Simulation summary

When the gas-phase reaction NI2 → NI + I is calculated with CCSD(T)//PBE0-D3(BJ) (remark: not checked against measurements), the bond dissociation energy at 298 K (as an enthalpy) is 124.0 kJ/mol.
When the gas-phase reaction WEtCl5 → WCl5 + Et is calculated with PBE0-D3(BJ) (remark: spin-orbit coupling is treated only roughly), the bond dissociation energy at 298 K (as an enthalpy) is 88.6 kJ/mol and the reaction entropy at a temperature of 298 K and a pressure of 1 bar is 183 J/(mol K).
When the gas-phase reaction SeFCl → SeCl + F is calculated with r²SCAN-D4//PBE0-D3(BJ), the bond dissociation energy at 298 K (as an enthalpy) is 328.6 kJ/mol.
We ran r²SCAN-D4//PBE0-D3(BJ) on the gas-phase reaction RhCl(cod) → RhCl + cod (cod: 1,5-cyclooctadiene) (remark: not checked against measurements; spin-orbit coupling is treated only roughly) and found that its bond dissociation energy at 298 K (as an enthalpy) is 371.0 kJ/mol.
When the gas-phase reaction AlH2(OMe) → AlH(OMe) + H is calculated with ωB97M-V//PBE0-D3(BJ) (remark: not checked against measurements), the bond dissociation energy at 298 K (as an enthalpy) is 359.8 kJ/mol, the ΔG (298 K, 1 bar) is 325 kJ/mol, the ΔG (500 K, 1 bar) is 301 kJ/mol and the ΔG (700 K, 1 bar) is 277 kJ/mol.
When the gas-phase reaction B(NMe2) → B + NMe2 is calculated with ωB97M(2)//PBE0-D3(BJ) (remark: not checked against measurements), the bond dissociation energy at 298 K (as an enthalpy) is 512.5 kJ/mol.
We ran ωB97M(2)//PBE0-D3(BJ) on the gas-phase reaction Ca(C5Me5)2 → Ca(C5Me5) + C5Me5 (remark: not checked against measurements) and found that its bond dissociation energy at 298 K (as an enthalpy) is 340.8 kJ/mol.
When the gas-phase reaction ReCp(CO)2(PMe3) → ReCp(CO)2 + PMe3 is calculated with r²SCAN-D4//PBE0-D3(BJ) (remark: not checked against measurements), the bond dissociation energy at 298 K (as an enthalpy) is 296.7 kJ/mol.
When the gas-phase reaction ZnH(tBu) → ZnH + tBu is calculated with ωB97M(2)//PBE0-D3(BJ) (remark: the same calculation in ωB97M-V missed its lab check), the bond dissociation energy at 298 K (as an enthalpy) is 259.0 kJ/mol.
When the gas-phase reaction Al(NH2)3 → Al(NH2)2 + NH2 is calculated with ωB97M(2)//PBE0-D3(BJ) (remark: not checked against measurements; a structure keeps a stray imaginary mode), the bond dissociation energy at 298 K (as an enthalpy) is 449.4 kJ/mol.
When the gas-phase reaction BiH2(vinyl) → BiH2 + vinyl is calculated with r²SCAN-D4//PBE0-D3(BJ) (remark: not checked against measurements), the bond dissociation energy at 298 K (as an enthalpy) is 213.3 kJ/mol.
We ran ωB97M-V//PBE0-D3(BJ) on the gas-phase reaction BMe2(CH2tBu) → BMe2 + CH2tBu (remark: not checked against measurements) and found that its bond dissociation energy at 298 K (as an enthalpy) is 422.7 kJ/mol, its ΔG (298 K, 1 bar) is 362 kJ/mol, its ΔG (500 K, 1 bar) is 320 kJ/mol and its ΔG (700 K, 1 bar) is 278 kJ/mol.
When the gas-phase reaction SiCl3(NMe2) → SiCl3 + NMe2 is calculated with CCSD(T)//PBE0-D3(BJ) (remark: not checked against measurements), the bond dissociation energy at 298 K (as an enthalpy) is 412.4 kJ/mol.
We ran PBE0-D3(BJ) on the gas-phase reaction Ag(dmap) → Ag + dmap (dmap: 1-dimethylamino-2-propoxo) (remark: not checked against measurements) and found that its bond dissociation energy at 298 K (as an enthalpy) is 186.9 kJ/mol and its reaction entropy at a temperature of 298 K and a pressure of 1 bar is 137 J/(mol K).
We ran r²SCAN-D4//PBE0-D3(BJ) on the gas-phase reaction BMe2(NEt2) → BMe(NEt2) + Me (remark: not checked against measurements) and found that its bond dissociation energy at 298 K (as an enthalpy) is 393.1 kJ/mol.
When the gas-phase reaction Nb(NMe2)5 → Nb(NMe2)4 + NMe2 is calculated with ωB97M-V//PBE0-D3(BJ) (remark: not checked against measurements), the bond dissociation energy at 298 K (as an enthalpy) is 206.8 kJ/mol, the ΔG (298 K, 1 bar) is 142 kJ/mol, the ΔG (500 K, 1 bar) is 102 kJ/mol and the ΔG (700 K, 1 bar) is 63 kJ/mol.
We ran CCSD(T)//PBE0-D3(BJ) on the gas-phase reaction MoO2Cl2(NCMe) → MoO2Cl2 + MeCN (NCMe: acetonitrile) and found that its bond dissociation energy at 298 K (as an enthalpy) is 37.2 kJ/mol.
We ran PBE0-D3(BJ) on the gas-phase reaction CoCp(cod) → CoCp + cod (cod: 1,5-cyclooctadiene) (remark: not checked against measurements) and found that its bond dissociation energy at 298 K (as an enthalpy) is 241.3 kJ/mol and its reaction entropy at a temperature of 298 K and a pressure of 1 bar is 205 J/(mol K).
When the gas-phase reaction SiCl(NH2)3 → Si(NH2)3 + Cl is calculated with PBE0-D3(BJ), the bond dissociation energy at 298 K (as an enthalpy) is 487.2 kJ/mol and the reaction entropy at a temperature of 298 K and a pressure of 1 bar is 143 J/(mol K).
We ran r²SCAN-D4//PBE0-D3(BJ) on the gas-phase reaction CuCl(py) → CuCl + pyridine (py: pyridine) (remark: this method missed its lab check) and found that its bond dissociation energy at 298 K (as an enthalpy) is 212.6 kJ/mol.
When the gas-phase reaction TiF4(NMe3) → TiF4 + NMe3 is calculated with PBE0-D3(BJ) (remark: not checked against measurements), the bond dissociation energy at 298 K (as an enthalpy) is 85.8 kJ/mol and the reaction entropy at a temperature of 298 K and a pressure of 1 bar is 164 J/(mol K).
When the gas-phase reaction W(CO)5(NCMe) → W(CO)4(NCMe) + CO (NCMe: acetonitrile) is calculated with CCSD(T)//PBE0-D3(BJ), the bond dissociation energy at 298 K (as an enthalpy) is 169.5 kJ/mol.
We ran PBE0-D3(BJ) on the gas-phase reaction Hf(MeCp)(OiPr)3 → Hf(MeCp)(OiPr)2 + OiPr (remark: not checked against measurements) and found that its bond dissociation energy at 298 K (as an enthalpy) is 454.5 kJ/mol and its reaction entropy at a temperature of 298 K and a pressure of 1 bar is 193 J/(mol K).
We ran ωB97M-V//PBE0-D3(BJ) on the gas-phase reaction InMeCl2 → InMeCl + Cl (remark: not checked against measurements) and found that its bond dissociation energy at 298 K (as an enthalpy) is 388.6 kJ/mol, its ΔG (298 K, 1 bar) is 346 kJ/mol, its ΔG (500 K, 1 bar) is 317 kJ/mol and its ΔG (700 K, 1 bar) is 287 kJ/mol.